A carbon substitutional on oxygen neighboring an oxygen monovacancy in ferroelectric orthorhombic HfO<sub>2</sub> (charge +1, spin 1/2, on the O site with 4 Hf at a mean 2.18 Å and the O site with 4 Hf at a mean 2.18 Å, about C1 symmetry, nucleus: O with 3 Hf at 2.02 to 2.21 Å, 2.51 Å from the atom with the most spin) was studied in PBEsol on HSE06 geometries (remark: this charge is never the stable one; the electron may be partly the host's own), where its isotropic ¹⁷O HFCC equals -35.8 MHz, its ¹⁷O dipolar hyperfine coupling T (A∥ = a<sub>iso</sub> + 2T) equals -13.5 MHz, its ¹⁷O quadrupole coupling constant equals 1.76 MHz and its spin density integrated over the atom's Voronoi cell equals 0.090 electrons.